r2SCAN+rVV10 run on initially bare Si(100), with buckled dimers (p(2×2)), after adsorbing 10.2 H per nm², 1.18 nm² cell (remark: a rebuilt layer, which a real surface needn't reach) finished: q_Si from Bader analysis before modification, averaged over surface Si that will bond to 1 added H = -0.01 e, mean QTAIM (Bader) atomic charge of surface Si in the modified surface, 1 added H attached = 0.69 e, pre-modification average Si–Si back-bond distance (bonds that remain unbroken) at surface Si sites that bind 1 added H = 2.352 Å, average length of the unbroken Si–Si back bonds after surface modification, for surface Si atoms with 1 added H attached = 2.376 Å